DFT results

optB88-vdW//rev-vdW-DF2 run on *CHNH → *CNH + *H on the Al/Sc-terminated Al3Sc(111) facet (remark: not checked against measurements) finished: reaction energy at infinite separation of the adsorbed species = 0.56 eV
rev-vdW-DF2 run on the reaction CuI* → Cu* + I* on Al-terminated θ-CuAl2(001) (remark: this method puts whole depositions too far uphill; the surface itself rearranges) finished: reaction energy at infinite separation of the adsorbed species = 0.22 eV
rev-vdW-DF2 run on the reaction Co(iPr-amd)2* + H* → Co(iPr-amd)* + HiPr-amd* on Si-terminated CoSi2(111), HiPr-amd: N,N'-diisopropylacetamidine, iPr-amd: N,N'-diisopropylacetamidinate (remark: this method puts whole depositions too far uphill) finished: reaction energy at infinite separation of the adsorbed species = -2.46 eV
RPBE//rev-vdW-DF2 run on step in which adsorbed CHCHCHCHCHO and adsorbed O react to give adsorbed CHCHCHCCHO and adsorbed OH on Ir(111) (remark: not checked against measurements) finished: reaction energy at infinite separation of the adsorbed species = -0.07 eV